DFT results

Ga1 I4 Li1 (I-4, tetragonal)
functional: DFT (r2SCAN)
static ε_r: 4.9

Au2 Cd1 Ge1 S2 Se2 (P1, triclinic)
functional: PBEsol+U
calculated minimum vertical band gap: 1.718 eV

K2Bi2O5 (P1)
functional: DFT (r2SCAN)
Voigt–Reuss–Hill shear modulus: 15.12 GPa
Young's modulus (Voigt–Reuss–Hill average): 38.20 GPa
ω_max(Γ) of the simulation cell: 628.8 1/cm
Poisson's ratio (Voigt–Reuss–Hill average): 0.264
isotropic aggregate V_P: 2.941 km/s
speed of sound (shear waves, polycrystal): 1.667 km/s

Al2 Au1 Ba1 Zn1 (I4mm, tetragonal)
functional: DFT (r2SCAN)
near-Fermi-level density of states (DOS, window half-width ≈ 0.2 eV): 0.479 states/eV per atom
intraband plasma frequency ω_p (isotropic average): 5.029 eV
bare in-plane plasma frequency ω_p,ab: 5.391 eV
c-axis unscreened plasma energy: 4.213 eV
mean ρ_0 × λ over crystal directions: 13.79 10⁻¹⁶ Ω m²
in-plane ρλ product: 11.58 10⁻¹⁶ Ω m²